DFT results

compound  case  theory  remark  result
C2H6 adsorbed on Sc/Si-terminated ScSi(010) (axes c < a < b)  -  rev-vdW-DF2  this method missed its lab check on binding energies  harmonic free energy of adsorption at 10 Pa and 200 °C 0.65 eV; harmonic free energy of adsorption at 10 Pa and 300 °C 0.84 eV; harmonic free energy of adsorption at 10 Pa and 400 °C 1.04 eV
a-InGaZnO (In:Ga:Zn = 2:1:3)  O atom (neighbours Ga at 1.87 Å (which has 5 O), Zn at 1.97 Å (4 O), In at 2.18 Å (6 O), In at 2.49 Å (6 O)), pristine structure from quench run 6  r2SCAN ΔSCF  not checked against measurements; a learned potential made the glass  O 1s XPS binding energy shift vs. the mean over O atoms in the defect-free film -0.48 eV